HBr on clean Pt(111), coverage 0.94 per nm², reacted: split into Br (on Pt) and H (on Pt), 1 Br-H bond opened by r2SCAN+rVV10 → d_min(Br_ads-Pt_surf) 2.57 Å, d_min(H_ads-Pt_surf) 1.54 Å